At the HSE06 hybrid DFT level, the (311) surface of auricupride (Cu3Au) (4.5 Å thick film) shows a theoretical bandgap energy of 0.00 eV. As measured, bulk Cu3Au (Pm-3m) has a band gap of 0 eV (a metal, no gap).
According to r²SCAN+rVV10, BiKSSe (space group R3m) has a theoretical bandgap energy of 1.64 eV.
According to SG4, CuIn4 (space group P4/nbm) has a theoretical bandgap energy of 0.00 eV.
According to HSE06 hybrid DFT, the (001) surface of AgNO3 (silver nitrate) (space group P21212) (15.3 Å thick film) has a theoretical bandgap energy of 4.02 eV.
According to HSE06 hybrid DFT, the (110) surface of NiMoO4 (nickel molybdate) (space group Cmcm) (14.1 Å thick film) has a theoretical bandgap energy of 3.06 eV. When bulk NiMoO4 (C2/m) is measured, the optical gap is 2.81 eV (powder, UV-Vis diffuse reflectance).
At the DFT (PBEsol) level, the Al2AuTi3(110) surface (space group P4/mmm) (6.0 Å thick film) shows a theoretical bandgap energy of 0.00 eV.
According to DFT-LDA, the FeNbP(010) surface (space group Pnma) (3.6 Å thick film) has a theoretical bandgap energy of 0.00 eV.
At the DFT (PBEsol) level, SnAu4PdAs2 (space group Immm) shows a theoretical bandgap energy of 0.00 eV.